DFT results

[harmonic transition-state theory on RPBE//rev-vdW-DF2] reaction Ti(CH3)2Cp2* → Ti(CH3)Cp2* + CH3* on Si-terminated C54-TiSi2(111) precovered with 8.8 Cl per nm², supercell area of 1.82 nm² (remark: the barrier may be far too high, as the path may not begin at the reactant's lowest pose; the surface itself rearranges; counts from the reactant's rearranged layer; the top may be too high, as its layer is in a higher form than the reactant's; may include a further rebuilding of the surface; any barrier to entering the layer is left out; no saddle, and the path may rise further; may be too fast, as any rise to the separated fragments isn't counted): log10 of the reaction probability per collision from the gas (300 °C, if the layer doesn't block it) = -20.8
[RPBE//rev-vdW-DF2] reaction Ir(MeCp)(cod)* → Ir(cyclo[CCH2CH2CHCHCH2CH2CH])(MeCp)* + H* on Ir(211) precovered with 5.5 H per nm², 1.82 nm² cell, cod: 1,5-cyclooctadiene (remark: the barrier may be far too high, as the path may not begin at the reactant's lowest pose; any barrier to entering the layer is left out): energy of the transition state relative to the gas-phase reactant = 1.12 eV